Calculated properties

## amorphous SiO2 with 4.1 OH/nm², reaction O-[C3H9Si]* + AlMe3 → O-AlMe2* + [C3H9Si]Me (AlMe3 = trimethylaluminium) at a full inhibitor layer of (dimethylamino)trimethylsilane (bound by SiMe3(NMe2) + H* → SiC3H9* + C2H7N; 2.8 per nm²), less one molecule per cell,, lateral cell area 1.45 nm², under 10 Pa of gas
transition-state theory on ωB97M-V//r2SCAN+rVV10 results
remark: not checked against measurements; one patch of a glass that a learned potential made; the slab has a lower form; with estimated vibrations
log10 of the rate constant from the adsorbed state in s⁻¹ at 250 °C: -7.0

## clean (0001) surface of ruthenium, reaction Ru(chd)(CO)3 → Ru(chd)(CO)3* (between the inhibitors; Ru(chd)(CO)3 = tricarbonyl(1,3-cyclohexadiene)ruthenium) at a full inhibitor layer of ethanol (bound by EtOH → C2H5O* + ½ H2; 5.7 per nm²), less one molecule per cell,, lateral cell area 1.57 nm², under 10 Pa of gas
transition-state theory on rev-vdW-DF2//r2SCAN+rVV10 results
remark: not checked against measurements; from a constrained structure, not a true saddle; the top may be a constrained point on the way into the layer; with estimated vibrations
log10 of the rate constant from the adsorbed state in s⁻¹ at 250 °C: -0.6

## clean (110) surface of tungsten, reaction Ta(NtBu)(NMe2)3 → Ta(NtBu)(NMe2)2* + NMe2* (Ta(NtBu)(NMe2)3 = (tert-butylimido)tris(dimethylamido)tantalum) at a full inhibitor layer of (dimethylamino)trimethylsilane (bound by SiMe3(NMe2) → SiC5H14N* + ½ H2; 2.0 per nm²), lateral cell area 1.48 nm², under 10 Pa of gas
transition-state theory on optB88-vdW//r2SCAN+rVV10 results
remark: not checked against measurements; the inhibitors move aside, over an unknown barrier; with estimated vibrations
log10 of the rate constant from the adsorbed state in s⁻¹ at 250 °C: -16.4

## amorphous Si3N4 film surface with NH2 and NH site densities of 4.3 and 4.3 nm⁻², respectively, reaction N-H* + Mo(NtBu)2(NMe2)2 → N-Mo(NtBu)2(NMe2)* + HNMe2 (Mo(NtBu)2(NMe2)2 = bis(tert-butylimido)bis(dimethylamido)molybdenum) at a full inhibitor layer of acetylacetone (enol) (bound by Hacac + NH2* → C5H7O2* + NH3; 3.4 per nm²), lateral cell area 1.16 nm², under 10 Pa of gas
transition-state theory on optB88-vdW//r2SCAN+rVV10 results
remark: not checked against measurements; crowded by its periodic images; from a constrained structure, not a true saddle; its edge-sharing tetrahedra may be unusually reactive; one patch of a glass that a learned potential made; the slab has a lower form; with estimated vibrations
log10 of the rate constant from the adsorbed state in s⁻¹ at 250 °C: -61.5

## amorphous Al2O3 with 7.2 OH/nm², reaction Mo(cht)(CO)3 → Mo(cht)(CO)2* + CO (Mo(cht)(CO)3 = tricarbonyl(cycloheptatriene)molybdenum) at a full inhibitor layer of acetic acid (bound by AcOH + OH* → C2H3O2* + H2O; 5.4 per nm²), less one molecule per cell,, lateral cell area 1.11 nm², under 10 Pa of gas
transition-state theory on ωB97M-V//r2SCAN+rVV10 results
remark: not checked against measurements; a spectator ligand has slipped on or left its metal; one patch of a glass that a learned potential made; the reference layer relaxed to a lower form; the slab has a lower form; with estimated vibrations
log10 of the rate constant from the adsorbed state in s⁻¹ at 250 °C: -11.3

## amorphous HfO2 with 6.7 OH per nm², reaction O-[C5H13O2Si]* + HfCp(NMe2)3 → O-Hf(C5H5)(NMe2)2* + [C5H13O2Si]NMe2* (HfCp(NMe2)3 = (cyclopentadienyl)tris(dimethylamido)hafnium) at a full inhibitor layer of trimethoxy(propyl)silane (bound by Si(nPr)(OMe)3 + H* → SiC5H13O2* + CH4O; 2.5 per nm²), less one molecule per cell,, 1.19 nm² cell, gas at 10 Pa
transition-state theory on HSE06-D3(BJ)//r2SCAN+rVV10 results
remark: not checked against measurements; a higher saddle may lie on the way; an unconfirmed saddle; one patch of a glass that a learned potential made; with estimated vibrations
log10 of the rate constant from the adsorbed state in s⁻¹ at 250 °C: -10.4